formula & symmetry & functional & result \\
\hline
orthorhombic LaTaO$_{4}$ & - & DFT (r2SCAN) & mean Bader basin volume (La) 18.4 Å³; mean Bader basin volume (Ta) 9.0 Å³; mean Bader basin volume (O) 13.7 Å³ \\
Na3Dy2TmTe6 & C2/m & r2SCAN+rVV10 & hole mass (along b) 0.36 m_e; hole mass (along a) 0.36 m_e; hole mass (normal to the ab plane) 2.5 m_e \\
La2Ru2In3 & P-1 & DFT (r2SCAN) & elastic constant (C24) 0.6 GPa; elastic constant (C25) -2.5 GPa; elastic constant (C26) 19.2 GPa; elastic constant (C34) 12.1 GPa; elastic constant (C35) -4.0 GPa; elastic constant (C36) 5.9 GPa \\
BaMnS2 & P4/nmm & r2SCAN+rVV10 & electron density of states mass 1.5 m_e; effective density of conduction states at 300 K 4.8e+19 per cm³; distance to the next conduction band of its spin 0.02 eV; hole mass 0.73 m_e; hole density of states mass 1.4 m_e; effective density of valence states at 300 K 4.4e+19 per cm³ \\